Calculated properties

Q: What does DFT-r2SCAN give for a substitutional Cd atom in cubic Au (Fm-3m, no. 225) (remark: the same calculation in PBEsol missed its lab check)?
A: The one third of the trace of the isotropic elastic dipole tensor, Tr(P)/3 (positive if the defect expands the lattice) is 1.7 eV.

Task: estimate the CCSD(T)//ωB97X-D3(BJ) result for the gas-phase dissociative electron attachment e⁻ + CH3CHF2 → CHF2CH2 + H⁻ (parent molecule: 1,1-difluoroethane) (remark: not checked against measurements).
Answer: thermochemical reaction threshold ΔE(0 K) 3.73 eV

Task: estimate the scalar-relativistic r2SCAN result for the B + P system (two neutral atoms in free space) (lowest electronic state found, unrestricted calculation).
Answer: S² expectation value at an internuclear distance of 0.07 Å 2.00, S² expectation value at an internuclear distance of 0.1 Å 2.00, S² expectation value at an internuclear distance of 0.125 Å 2.00, S² expectation value at an internuclear distance of 0.15 Å 0.36, S² expectation value at an internuclear distance of 0.2 Å 0.00 and S² expectation value at an internuclear distance of 0.25 Å 0.00

Task: estimate the BEEF-vdW + harmonic transition-state theory on rescaled rev-vdW-DF2 geometries and vibrations result for inward diffusion of O at the Al/Co-terminated CoAl(110) surface (the most weakly bound atom of an adsorbed layer of 10.3 O atoms/nm² (7 per cell), with the others left on the surface, from its most stable site on the surface to that up to 2.15 Å deep) (remark: not checked against measurements; magnetic, but relaxed without spin).
Answer: log10 k (k in s⁻¹) at 200 °C -2.2, log10 k (k in s⁻¹) at 300 °C 0.4 and log10 k (k in s⁻¹) at 400 °C 2.3